DFT results

Na₂TaVSe₄(112̄0) surface [P6̄m2], slab thickness = 5.2 Å | r2SCAN+D3(BJ)-ATM | work function 4.12 eV
NbAs₂(100) surface [C2/m], slab thickness = 16.3 Å | HSE06 | work function 4.94 eV
NbRu₅Si₄(110) surface [P4/mmm], slab thickness = 8.2 Å | r²SCAN | work function 4.79 eV
La₃Ni₂Ge₂(100) surface [Immm], slab thickness = 8.5 Å | HSE06 | work function 3.06 eV